Simulation summary

Crystal	Functional	Remark	CBM of Ba0.5Sr0.5Zr0.25Ti0.75O3 relative to La0.5Y0.5ScO3 [eV]
La0.5Y0.5ScO3/Ba0.5Sr0.5Zr0.25Ti0.75O3 heterojunction (substrate: Ba0.5Sr0.5Zr0.25Ti0.75O3(001))	a dielectric-dependent hybrid+SOC	this method failed a lab check: barrier for electrons	-2.641